Calculated properties

Crystal & Symmetry & Functional & Remark & Result \\
\hline
CsCl-type LuHg & Pm-3m & r2SCAN & without LO-TO splitting & ω$_{max}$(Γ) 56 cm^-1 \\
CdSn$_{5}$O$_{6}$ & P4mm & r2SCAN & doubtful: the gap is so narrow that the bands may be inverted & hole conductivity effective mass (directional harmonic mean) 1.242 m_0 \\